Computed values

| crystal | symmetry | case | theory | surface energy [J m⁻²] |
|---|---|---|---|---|
| (100) Co5Pt4Ni4 surface | I4/m, No. 87 | 9.2 Å thick layer | DFT (r2SCAN) | 2.25 |
| (100) Mg4PdAl surface | I422, No. 97 | 6.7 Å thick layer | MS-B86bl | 0.93 |